DFT results

crystal	system	functional	remark	result
step in which adsorbed Al(CH3)2 and adsorbed RuCl4 react to give adsorbed Al(CH3)2Cl and adsorbed RuCl3 on Al/Ru-terminated RuAl(110)	-	RPBE//rev-vdW-DF2	this method puts whole depositions too far uphill	ΔE of reaction with adsorbates at infinite separation 0.45 eV
stack of 6 WSe2 monolayers in AbA/BcB/AbA/BcB/CaC/BcB order from the bottom	stacking listed bottom to top, anions in uppercase	rev-vdW-DF2	not checked against measurements	in-plane lattice parameter a constrained to the monolayer value 3.299 Å; Δφ (electrostatic potential in vacuum, above minus below) -53.3 mV; vertical electric polarisation P_2D (upwards taken as positive) -0.472 pC/m